First-principles data

transition-state theory on RPBE with r2SCAN+rVV10's prefactor predicts that an isolated Cu adatom at the A-type step (square microfacet) of Au(111) (remark: the same calculation in r2SCAN+rVV10 missed its lab check on barriers) has a rate per path of hopping on the terrace (25 °C) of 3.5e+10 s⁻¹ and a rate per path of hopping on the terrace (100 °C) of 8.2e+10 s⁻¹.
transition-state theory on PBEsol gives a single Ta atom adsorbed at the B step edge (triangular microfacet) of Pt(111) (remark: the same calculation in r2SCAN+rVV10 missed its lab check on barriers; the adatom is metastable, as it's lower once it enters or rearranges the surface) a rate per path of hopping on the terrace (25 °C) of 2.6e+09 s⁻¹, a rate per path of hopping on the terrace (100 °C) of 1.1e+10 s⁻¹, a rate per path of hopping on the terrace (250 °C) of 5.6e+10 s⁻¹ and a rate per path of hopping on the terrace (400 °C) of 1.4e+11 s⁻¹.
transition-state theory on r2SCAN+rVV10 predicts that an isolated W adatom at the A-type step (square microfacet) of Ir(111) (remark: this method missed its lab check on barriers) has a rate per path of hopping on the terrace (25 °C) of 27 s⁻¹, a rate per path of hopping on the terrace (100 °C) of 4500 s⁻¹, a rate per path of hopping on the terrace (250 °C) of 1.5e+06 s⁻¹ and a rate per path of hopping on the terrace (400 °C) of 3.9e+07 s⁻¹.
transition-state theory on PBEsol predicts that a stepped Ta(110) surface with a single Pd adatom at a close-packed step (remark: the same calculation in r2SCAN+rVV10 missed its lab check on barriers) has a rate per path of hopping on the terrace (25 °C) of 650 s⁻¹, a rate per path of hopping on the terrace (100 °C) of 50000 s⁻¹, a rate per path of hopping on the terrace (250 °C) of 6.9e+06 s⁻¹ and a rate per path of hopping on the terrace (400 °C) of 1.1e+08 s⁻¹.
transition-state theory on r2SCAN+rVV10 with PBEsol's prefactor gives a single Pt adatom at a close-packed step of Nb(110) (remark: this method missed its lab check on barriers; the program warned about an electronic state; the slab's magnetism may be an artefact) a rate per path of hopping on the terrace (25 °C) of 420 s⁻¹, a rate per path of hopping on the terrace (100 °C) of 33000 s⁻¹, a rate per path of hopping on the terrace (250 °C) of 4.8e+06 s⁻¹ and a rate per path of hopping on the terrace (400 °C) of 7.5e+07 s⁻¹.
transition-state theory on r2SCAN+rVV10 predicts that a single Au adatom at a close-packed step of Ag(100) (remark: this method missed its lab check on barriers) has a rate per path of hopping on the terrace (25 °C) of 42 s⁻¹, a rate per path of hopping on the terrace (100 °C) of 5900 s⁻¹, a rate per path of hopping on the terrace (250 °C) of 1.6e+06 s⁻¹ and a rate per path of hopping on the terrace (400 °C) of 3.7e+07 s⁻¹.
transition-state theory on PBEsol with r2SCAN+rVV10's prefactor gives an isolated Hf adatom at the A-type step (square microfacet) of Os(0001) (remark: the same calculation in r2SCAN+rVV10 missed its lab check on barriers) a rate per path of hopping on the terrace (25 °C) of 310000 s⁻¹, a rate per path of hopping on the terrace (100 °C) of 7.3e+06 s⁻¹, a rate per path of hopping on the terrace (250 °C) of 2.6e+08 s⁻¹ and a rate per path of hopping on the terrace (400 °C) of 1.9e+09 s⁻¹.
transition-state theory on r2SCAN+rVV10 with PBEsol's prefactor predicts that an isolated Ta adatom at the A-type step (square microfacet) of Rh(111) (remark: this method missed its lab check on barriers; the adatom is metastable, as it's lower once it enters or rearranges the surface; the slab's magnetism may be an artefact) has a rate per path of hopping on the terrace (25 °C) of 410000 s⁻¹, a rate per path of hopping on the terrace (100 °C) of 9.3e+06 s⁻¹, a rate per path of hopping on the terrace (250 °C) of 3.3e+08 s⁻¹ and a rate per path of hopping on the terrace (400 °C) of 2.4e+09 s⁻¹.
transition-state theory on PBEsol gives a single Ag adatom at a B step (with a triangular microfacet) of Hf(0001) (remark: the same calculation in r2SCAN+rVV10 missed its lab check on barriers) a rate per path of hopping on the terrace (25 °C) of 2.4e+10 s⁻¹ and a rate per path of hopping on the terrace (100 °C) of 5.5e+10 s⁻¹.
transition-state theory on r2SCAN+rVV10 predicts that a single Ag adatom at an A step (with a square microfacet) of Al(111) (remark: this method missed its lab check on barriers; only a scale, as the barrier is under 3 kT) has a rate per path of hopping on the terrace (100 °C) of 8e+10 s⁻¹, a rate per path of hopping on the terrace (250 °C) of 1.8e+11 s⁻¹ and a rate per path of hopping on the terrace (400 °C) of 2.8e+11 s⁻¹.
transition-state theory on PBEsol gives a single Au adatom at an A step (with a square microfacet) of Ti(0001) (remark: the same calculation in r2SCAN+rVV10 missed its lab check on barriers) a rate per path of hopping on the terrace (25 °C) of 6.7e+09 s⁻¹, a rate per path of hopping on the terrace (100 °C) of 2e+10 s⁻¹ and a rate per path of hopping on the terrace (250 °C) of 7e+10 s⁻¹.
transition-state theory on RPBE with r2SCAN+rVV10's prefactor predicts that a single Mo atom adsorbed at the B step edge (triangular microfacet) of Mg(0001) (remark: the same calculation in r2SCAN+rVV10 missed its lab check on barriers; the adatom is metastable, as it's lower once it enters or rearranges the surface; functionals disagree on its spin; only a scale, as the barrier is under 3 kT) has a rate per path of hopping on the terrace (25 °C) of 3.1e+11 s⁻¹, a rate per path of hopping on the terrace (100 °C) of 3.9e+11 s⁻¹, a rate per path of hopping on the terrace (250 °C) of 5.1e+11 s⁻¹ and a rate per path of hopping on the terrace (400 °C) of 5.9e+11 s⁻¹.
transition-state theory on RPBE with PBEsol's prefactor gives an isolated Hf adatom at the A-type step (square microfacet) of Pd(111) (remark: the same calculation in r2SCAN+rVV10 missed its lab check on barriers; the adatom is metastable, as it's lower once it enters or rearranges the surface; the slab's magnetism may be an artefact; only a scale, as the barrier is under 3 kT) a rate per path of hopping on the terrace (25 °C) of 1.5e+11 s⁻¹, a rate per path of hopping on the terrace (100 °C) of 2.6e+11 s⁻¹, a rate per path of hopping on the terrace (250 °C) of 4.9e+11 s⁻¹ and a rate per path of hopping on the terrace (400 °C) of 6.9e+11 s⁻¹.
transition-state theory on r2SCAN+rVV10 predicts that a single Bi adatom at a B step (with a triangular microfacet) of Zn(0001) (remark: this method missed its lab check on barriers; the adatom is metastable, as it's lower once it enters or rearranges the surface; only a scale, as the barrier is under 3 kT) has a rate per path of hopping on the terrace (25 °C) of 1.3e+11 s⁻¹, a rate per path of hopping on the terrace (100 °C) of 2.1e+11 s⁻¹, a rate per path of hopping on the terrace (250 °C) of 3.5e+11 s⁻¹ and a rate per path of hopping on the terrace (400 °C) of 4.6e+11 s⁻¹.
transition-state theory on RPBE with PBEsol's prefactor predicts that a stepped V(110) surface with a single Sn adatom at a close-packed step (remark: the same calculation in r2SCAN+rVV10 missed its lab check on barriers; only a scale, as the barrier is under 3 kT) has a rate per path of hopping on the terrace (25 °C) of 5.1e+10 s⁻¹, a rate per path of hopping on the terrace (100 °C) of 9.2e+10 s⁻¹, a rate per path of hopping on the terrace (250 °C) of 1.8e+11 s⁻¹ and a rate per path of hopping on the terrace (400 °C) of 2.6e+11 s⁻¹.
transition-state theory on RPBE predicts that a single Sn adatom at a close-packed step of fcc Co(100) (remark: the same calculation in r2SCAN+rVV10 missed its lab check on barriers) has a rate per path of hopping on the terrace (25 °C) of 1.5e+06 s⁻¹, a rate per path of hopping on the terrace (100 °C) of 2.5e+07 s⁻¹, a rate per path of hopping on the terrace (250 °C) of 6.4e+08 s⁻¹ and a rate per path of hopping on the terrace (400 °C) of 3.8e+09 s⁻¹.